Simulation summary

## platinum ditelluride (PtTe2) (P-3m1)
PBE+D3(BJ) results
remark: doubtful
density of states within about 0.4 eV of the Fermi level: 0.381 states/eV per atom

## Si3C (R-3m), S substituting for C, 1 in 8
TPSS results
density of states within about 0.4 eV of the Fermi level: 0.112 states/eV per atom

## Ti3NbO8 (Cmmm), V_O (q = 0) (site 3 of 3), 24-atom cell
PBEsol results
remark: doubtful: the average over energy may be far from the value at the Fermi level itself, and can even change the other way
density of states within about 0.4 eV of the Fermi level: 0.502 states/eV per atom

## BaSrBi6 (P4/mmm), Lu substituting for Ba, 1 in 4
PBE results
density of states within about 0.4 eV of the Fermi level: 0.536 states/eV per atom

## Bi2Ni2HfSr (R3m), Al_Ni (4-fold site), 25% Al
revTPSS results
density of states within about 0.4 eV of the Fermi level: 0.379 states/eV per atom

## platinum (Pt)
LDA results
density of states within about 0.4 eV of the Fermi level: 1.480 states/eV per atom

## rock-salt HfC (Fm-3m)
MS2 results
density of states within about 0.4 eV of the Fermi level: 0.124 states/eV per atom

## Ta3CN2 (R32)
PBEsol results
density of states within about 0.4 eV of the Fermi level: 0.425 states/eV per atom

## ordered TiGe0.5Si1.5 (C222)
r2SCAN results
density of states within about 0.4 eV of the Fermi level: 0.340 states/eV per atom

## AlCuMn6C2 (P4/mmm), Li_Mn (site 1 of 3), 1 in 24
PBEsol results
density of states within about 0.4 eV of the Fermi level: 0.842 states/eV per atom
spin polarisation near the Fermi level: -9.01 %
net spin moment of the cell: 35.73 μB
largest spin moment on one atom: 2.253 μB

## CuTi (Amm2), Zr_Ti (site 3 of 3), 16.7% Zr
PBEsol results
density of states within about 0.4 eV of the Fermi level: 0.996 states/eV per atom

## ordered Mo0.25W0.75GeSi (I4mm)
PBE results
density of states within about 0.4 eV of the Fermi level: 0.187 states/eV per atom